Simulation summary

- CuPdV3 (I4mm, #107): PBEsol DOS near EF (about ±0.2 eV) 0.896 states/eV per atom, G_Hill 59.44 GPa, VRH Young's modulus 162.3 GPa, elastic stiffness constant C11 250.8 GPa, elastic stiffness constant C12 182.4 GPa, elastic stiffness constant C13 166.7 GPa
- In4IrSc5(110) surface (P4/mmm, #123), 6.7 Å thin film: r2SCAN (remark: doubtful) DOS near EF (about ±0.2 eV) 0.875 states/eV per atom